A complex of B at the Ga position and Mn at the Ga position in wurtzite gallium mononitride (charge -1, spin 5/2, about C1 symmetry, nucleus: Mn with 4 N at 2.07 to 2.12 Å, part of the defect and with the most spin) was studied in r²SCAN on HSE06 geometries (remark: transition-metal guests' couplings missed their lab check; the orbital term is left out, and may be large), where its isotropic part of the manganese-55 hyperfine interaction equals -71.7 MHz and its ⁵⁵Mn anisotropic hyperfine coupling b (A∥ = a + 2b) equals -0.76 MHz.